DFT results

an isolated pair of neutral F and Co atoms, lowest electronic state found
functional: scalar-relativistic r2SCAN
energy of the HOMO with the atoms 0.4 Å apart: -5.90 eV
energy of the HOMO with the atoms 0.45 Å apart: -5.62 eV
energy of the HOMO with the atoms 0.5 Å apart: -5.43 eV
energy of the HOMO with the atoms 0.6 Å apart: -5.07 eV
energy of the HOMO with the atoms 0.7 Å apart: -4.74 eV
energy of the HOMO with the atoms 0.8 Å apart: -4.56 eV

low quartz (SiO2), H_i-O_i associate, charge 0, spin 1/2, about C1 symmetry, nucleus: Si with 5 O at 1.63 to 1.95 Å, 1.95 Å from the atom with the most spin
functional: HSE06
remark: the isotropic part lacks core polarization
isotropic ²⁹Si hyperfine parameter A_iso: 23.6 MHz
anisotropic HF interaction constant b for ²⁹Si (defined by A∥ = a + 2b): -0.76 MHz

wurtzite AlN(0001) thin film sandwiched between RhAl(110) electrodes under short-circuit conditions, 8 cation planes thick, CsCl-type RhAl strained to fit the film, abrupt single-domain model, at the interface that the polarization points toward
functional: r2SCAN+rVV10
remark: not checked against measurements; the electrode is strained by up to 6.4%
areal density of Al(film)–Rh(electrode) contacts: 12.0 per nm²
minimum d(Al–Rh) across the interface (film Al, electrode Rh): 2.52 Å
avg. contact length, film Al to electrode Rh: 2.79 Å
number of film–electrode Al–Al contacts per unit area: 4.8 per nm²
shortest interatomic distance between aluminum in the film and aluminum in the electrode: 2.75 Å
average aluminum–aluminum contact distance between the film and the electrode: 2.79 Å

Mo adatom on a free-standing 1H-WSe2 monolayer containing a single top-layer Se vacancy, where it lands from above, in a periodic sheet of 80 atoms
functional: r2SCAN+rVV10
HOMO energy relative to the vacuum level on the atom's side: -4.77 eV
energy of the lowest unoccupied state referenced to the atom-side vacuum level: -4.15 eV

F interstitial at the Σ3 (112)[1-10] symmetric tilt grain boundary of CsCl-type NiAl, 1.24 solute atoms per nm²
functional: PBEsol
remark: not checked against measurements
E_seg at the most stable site vs. the same site type in bulk NiAl (negative if bound): -0.80 eV

CN adsorbed on Al-terminated RuAl(100)
functional: r2SCAN+rVV10//rev-vdW-DF2
remark: the same calculation in rev-vdW-DF2 missed its lab check
formation energy w.r.t. CH4(g) + NH3(g) + H2(g): 2.45 eV

Rh (Fm-3m, cubic), free-standing (110) slab, 0.94 nm thick,, 7 atomic layers, 300 K, current along [001]
functional: PBEsol + non-self-consistent spin-orbit coupling on rescaled r2SCAN geometries
remark: not checked against measurements; functionals differ widely on its moments
ballistic conductance per unit width at E − EF = -0.2 eV: 16.2 G₀/nm
ballistic conductance per unit width at E − EF = -0.1 eV: 17.7 G₀/nm
ballistic conductance per unit width at E − EF = +0.1 eV: 17.1 G₀/nm
ballistic conductance per unit width at E − EF = +0.2 eV: 16.4 G₀/nm

the gas-phase dissociative electron attachment e⁻ + AuCl(N2) → AuCl⁻ + N2
functional: B2GP-PLYP-D3(BJ)//ωB97X-D3(BJ)
remark: not checked against measurements
thermochemical threshold at 0 K: -0.84 eV

N_O in amorphous In-Ga oxide (In:Ga = 1:1), mean over sites
functional: HSE06 (relaxed in HSE06)
remark: a learned potential made the glass; not checked against measurements, and a related check on crystals missed; the RPA puts such levels lower in energy
E_CBM - E(−/+): 0.77 eV

Cu (Fm-3m, cubic), Ag_Cu + H_i defect complex, 108-site supercell, 3.12 Å apart, sharing 3 host neighbours, H beside 6 Cu
functional: r2SCAN
shortest hydrogen-copper distance: 1.82 Å

rutile TiO2 with 1 Te for Ti in 16 formula units, stress-free, space group Fmm2
functional: r2SCAN+rVV10
remark: not checked against measurements; its symmetry isn't settled
O weight at the valence band maximum (VBM): 0.56
Ti weight at the valence band maximum (VBM): 0.23
Te weight at the valence band maximum (VBM): 0.21
Ti weight at the conduction band minimum (CBM): 0.95
O weight at the conduction band minimum (CBM): 0.05

non-crystalline Ga-Zn oxide of metal composition Ga:Zn = 1:2, Zn atom (neighbours O at 1.95, 2.02, 2.03 and 2.06 Å; nearest metal Zn at 3.02 Å; 4.21 Å from the defect) at an O vacancy (charge +1; the missing O was bonded to 1 Ga and 2 Zn; nearest metals Ga at 1.8 Å, Zn at 2.1 Å, Zn at 2.3 Å, Zn at 3.2 Å and Ga at 3.4 Å)
functional: r2SCAN
remark: a learned potential made the glass; it may ionize in a larger cell; this form is never the stable one in HSE06
l = 0 component of the spin population in the atom's PAW augmentation sphere: 0.008 electrons
p spin population ρp inside the atom's PAW sphere: 0.003 electrons
d component of the site-projected spin magnetisation (PAW sphere): 0.001 electrons

O vacancy with added Cl near the amorphous HfO2/amorphous In2O3 interface, 5.4 Å into the amorphous HfO2 from interface 1
functional: r2SCAN
remark: one site in one model; shallow levels aren't counted
only stable charge state within the gap of amorphous In2O3: 1 e

clean Cu(111) surface versus an a-SiO2 surface with 4.1 OH groups per nm², initial uptake of HfCl4 after the inhibitor methanesulfonic acid (100 Pa; a full layer wherever it stays), precursor at 10 Pa
functional: transition-state theory on optB88-vdW//r2SCAN+rVV10 (no better than guessing on published processes)
remark: r2SCAN+rVV10 missed its lab check on sticking probabilities; first steps on ideal surfaces, not a film's selectivity; one patch of a glass that a learned potential made; the limits are for a further step that takes 1 s or no time; the slab has a lower form; this approach missed its lab check on selectivity; uptake on Cu(111) is rough; uptake on SiO2 may be too low
lower limit of log10 r_uptake(Cu(111)) − log10 r_uptake(SiO2) at 150 °C: 0.0
lower limit of log10 r_uptake(Cu(111)) − log10 r_uptake(SiO2) at 250 °C: 6.3
upper estimate of log10 of the uptake rate on Cu(111) relative to SiO2 at 150 °C: 9.1
upper estimate of log10 of the uptake rate on Cu(111) relative to SiO2 at 250 °C: 8.3

vapor-phase elimination of atomic Br from CoBr2 to give CoBr
functional: PBE0-D3(BJ)//ωB97X-D3(BJ)
remark: not checked against measurements
dissociation energy at 0 K: 3.64 eV

diffusion of the Cu self-interstitial along the (101)[010] symmetric tilt grain boundary in θ-CuAl2
functional: RPBE
remark: not checked against measurements; a lower structure of the clean boundary exists
segregation energy relative to the same defect in bulk CuAl2 (negative = favourable): -0.74 eV

w-Zn0.67Mg0.33O with 2.08% Se on the anion sublattice, stress-free, one quasi-random Zn32Mg16O47Se cell
functional: r2SCAN
remark: the same calculation in r2SCAN+rVV10 missed its lab check
ε∞,⊥: 3.72
out-of-plane optical dielectric constant (parallel to c): 3.79

first transition state in the aqueous cleavage of the Si-N bond of Si(OH)3-NH2 (a cluster model of silicon nitride) by water, 3 further explicit waters, in pure water, associative path; at this point: Si-O forms and 2 H transfers
functional: ωB97M-V/SMD//B3LYP-D4
Wiberg bond order between the central Si and the leaving N: 0.46
IAO partial charge of the central Si: 1.85 e
intrinsic atomic orbital (IAO) charge of the departing nitrogen: -0.77 e
Si-O Wiberg bond order (forming bond): 0.28

the gas-phase reaction MoO2Br2 + cyclo[OSiH2OSiH2OSiH2] → MoO2(OSiH2OSiH2OSiH2Br)Br, second reactant: a molecular model of a siloxane ring of three Si; surface modeled: silica
functional: transition-state theory with Eckart tunneling on ωB97M-V//ωB97X-D3(BJ)
remark: not checked against measurements
log10 of the per-collision reaction probability at 100 °C in the high-pressure limit: -18.0
log10 of the per-collision reaction probability at 200 °C in the high-pressure limit: -15.4
log10 of the per-collision reaction probability at 300 °C in the high-pressure limit: -13.7
log10 of the per-collision reaction probability at 400 °C in the high-pressure limit: -12.5

OH-terminated β-Ga2O3(010) with 5.8 terminal OH/nm² plus 5.8 bridging OH/nm², reaction O-H* + GaMe3 → O-GaMe2* + CH4 (first ligand exchange), 1.37 nm² cell
functional: transition-state theory on ωB97M-V//r2SCAN+rVV10
remark: r2SCAN+rVV10 missed its lab check on barriers
decadic logarithm of the rate per available site in 1/s, from the gas phase over the barrier, at 1 Torr and 100 °C: 1.5
decadic logarithm of the rate per available site in 1/s, from the gas phase over the barrier, at 1 Torr and 200 °C: 1.0
decadic logarithm of the rate per available site in 1/s, from the gas phase over the barrier, at 1 Torr and 300 °C: 0.8
decadic logarithm of the rate per available site in 1/s, from the gas phase over the barrier, at 1 Torr and 400 °C: 0.6
log10 of the rate constant in s⁻¹ from the adsorbed state at 100 °C: 1.6
log10 of the rate constant in s⁻¹ from the adsorbed state at 200 °C: 4.0

gaseous ReH4⁻, quintet, anion of: rhenium tetrahydride
functional: ωB97M-V//ωB97X-D3(BJ)
electronic energy of the S = 1 state relative to the S = 2 state: 0.15 eV
electronic energy of the S = 0 state relative to the S = 2 state: 0.19 eV

the aqueous equilibrium [VO2(OH)2]⁻ + C2H2O4 ⇌ [VO2(C2O4)(H2O)]⁻ + H2O, ligand, in any protonation state: oxalate
functional: r2SCAN-D4/SMD//B3LYP-D4 with 12 explicit outer waters
remark: not checked against measurements, and ωB97M-V/SMD's mean absolute error on binding constants is 1.8 log units
log10(Keq) at T = 25 °C: 6.3

protolytic cleavage of a ligand from TiF4 by HN(CH3)2 yielding Ti(N(CH3)2)F3 and HF in the gas phase
functional: transition-state theory with Eckart tunneling on r2SCAN-D4//ωB97X-D3(BJ)
remark: the same calculation in ωB97M-V missed its lab check on rates
log10 of the bimolecular rate constant in cm³/(molecule·s) at 100 °C (high-pressure limit): -21.6
log10 of the bimolecular rate constant in cm³/(molecule·s) at 200 °C (high-pressure limit): -19.9
log10 of the bimolecular rate constant in cm³/(molecule·s) at 300 °C (high-pressure limit): -18.8
log10 of the bimolecular rate constant in cm³/(molecule·s) at 400 °C (high-pressure limit): -18.0

Zr–N bond cleavage in Zr(OH)3-NH2 (a cluster model of an oxidized zirconium nitride surface) by OH⁻ in aqueous solution, 3 further explicit waters, etchant at 1 mol/L, hydrolysis
functional: LC-ωPBE-D3(BJ)/SMD//B3LYP-D4
remark: this method missed its lab check; the change with temperature is unreliable; the metal has fewer neighbors than in many solids, so may react far more easily than its film; the metal may hold too few waters; ωB97M-V's barriers on metals are below measured ones
log10(k_Eyring/s⁻¹) per bond at 80 °C with 1 mol/L etchant: 6.5

gas-phase dissociation Cu(nacnac)(PH3)⁺ → Cu(PH3)⁺ + nacnac, nacnac: N,N'-dimethyl-2,4-pentanediiminato
functional: ωB97M-V//ωB97X-D3(BJ)
remark: not checked against measurements
dissociation energy D_0: 3.60 eV

gas-phase dissociation Cu(NMe2) → Cu + NMe2
functional: PBE0-D3(BJ)//ωB97X-D3(BJ)
remark: not checked against measurements
dissociation energy at 0 K: 1.70 eV

reaction Ru(tmm)(CO)3* → Ru(CH2C(CH)CH2)(CO)3* + H* on Ru(10-11), tmm: trimethylenemethane
functional: optB88-vdW//rev-vdW-DF2
remark: this method puts whole depositions too far uphill
energy change of the surface reaction, each species adsorbed on its own: -0.74 eV

surface reaction CH2OH_ads → CH2_ads + OH_ads on NbSi2(10-12), Si termination
functional: r2SCAN+rVV10//rev-vdW-DF2
remark: the same calculation in rev-vdW-DF2 missed its lab check
Ea from the adsorbed reactant: 0.77 eV

magnesium–molybdenum neutral-atom pair in isolation, lowest electronic state found, classical scattering by the repulsive part of the potential, by centre-of-mass energy
functional: scalar-relativistic MP2
remark: not checked against measurements; less sure, as one determinant describes the pair poorly
momentum transfer cross-section σmt at a collision energy of 100 eV: 3.68 Å²
momentum transfer cross-section σmt at a collision energy of 300 eV: 2.08 Å²
momentum transfer cross-section σmt at a collision energy of 1000 eV: 1.00 Å²
momentum transfer cross-section σmt at a collision energy of 3000 eV: 0.474 Å²

a-InGaZnO4 at a low density of 5.24 g/cm³, O atom (bonded to 4 In; 2.92 Å from the defect) at an O vacancy holding two H (charge +2; as one H on metal and a hydroxyl; the missing O was bonded to 2 In and 1 Ga; nearest metals Ga at 1.8 Å, In at 2.3 Å, In at 2.4 Å, Ga at 3.2 Å and In at 3.4 Å)
functional: r2SCAN
remark: such values missed their lab check; a learned potential made the glass
¹⁷O quadrupolar coupling constant C_Q: 3.42 MHz
quadrupolar asymmetry: 0.71

Si(100)-(2×1), with one H on each dimer atom, carrying the product of MoO2Br2 → MoOBr2(H)* + O* (with what it took from the surface in brackets), reaction MoHOBr2* + H2 → MoH2OBr* + HBr, 1.18 nm² cell
functional: r2SCAN+rVV10
H–Br separation at the saddle point for the bond that forms: 1.53 Å
Mo–H separation at the saddle point for the bond that forms: 1.71 Å
interatomic H–H distance at the TS for a bond that breaks: 1.39 Å
dTS(Mo–Br) of the bond cleaved in the reaction: 2.94 Å
TS imaginary frequency (lower bound): 60 cm-1
zero-point energy of the transition state less that of the separated reactants: 0.08 eV

non-crystalline In-Zn oxide of metal composition In:Zn = 1:2, O atom (bonded to 3 Zn; 3.53 Å from the defect) at an O vacancy (charge 0; the missing O was bonded to 3 In and 1 Zn; nearest metals In at 1.2 Å, Zn at 2.1 Å, In at 2.3 Å, In at 3.1 Å and In at 3.2 Å)
functional: r2SCAN
remark: such values missed their lab check; a learned potential made the glass; the structure isn't a minimum in HSE06
¹⁷O quadrupolar coupling constant C_Q: 4.98 MHz
quadrupolar asymmetry: 0.28